DFT-LDA gives a two-dimensional crystal of Hf₃S₃Se₂Te (R3) (number of layers: 2) (remark: doubtful) an ionization potential (IP) of 5.64 eV.
DFT (PBEsol) predicts that Ge₃Se₄ (C2/m) has a min. internuclear distance of 2.591 Å.
TM gives a CsI₄(001) slab (P2₁/c) (20.4 Å slab) an electron affinity of 3.52 eV.
MACE-MPA-0 (machine-learned potential) gives NaBa2O6I (Fm-3m) a Hill shear modulus of 47.03 GPa, a polycrystalline Young's modulus (Hill) of 115.6 GPa, a second-order elastic constant C11 of 129.1 GPa, a second-order elastic constant C12 of 42.23 GPa, a second-order elastic constant C44 of 49.60 GPa and a ν_H of 0.229.
DFT (PBEsol) gives a L12 Ni₃Sn(111) slab (8.5 Å slab) a density of states N(E) averaged over approximately E_F ± 0.2 eV of 1.281 states/eV per atom.
r²SCAN-L predicts that Cr₂Pd₃Pt₃ (Fmmm) has a density of states N(E) averaged over approximately E_F ± 0.4 eV of 1.152 states/eV per atom, a spin polarization near E_F of 46.59 % and a maximum atom-resolved spin moment of 2.915 Bohr magnetons.
HSEsol gives a MnNi₂(001) slab (I4₁/amd) (16.2 Å slab) a magnetic moment of 1.77 μ_B/atom.
DFT (PBEsol) gives Pb substituting for Sn (PbSn) (site 1 of 2) in Mg₂Sn₅ (P4/mbm) (dopant: Pb, 5%) (remark: doubtful) a density of states N(E) averaged over approximately E_F ± 0.4 eV of 0.486 states/eV per atom.
HSE03 predicts that an AuBa₂P(110) slab (Fm3̄m) (16.5 Å slab) has an ionization potential (IP) of 3.12 eV.
r2SCAN meta-GGA gives the (11-20) surface of Nb2V2CN3 (P3m1) (5.8 Å film) a mean nearest-neighbour (NN) spacing of 2.007 Å, a slab thickness d between the centres of the outermost atoms of 4.433 Å and a min. internuclear distance of 1.916 Å.
r2SCAN meta-GGA gives a neutral As-on-Se antisite in Y8As4PSe3 (R-3m) (32-atom cell) an avg. 1NN radial relaxation around the defect (+ outward, − inward) of -0.051 Å and a maximum change in position of a host atom of 0.056 Å.
r2SCAN meta-GGA predicts that neutral He in an interstitial position (Heᵢ) in AgCuLaZn₃ (P6̄m2) (calculated in a cell of 36 atoms) has a maximum change in position of a host atom of 0.233 Å.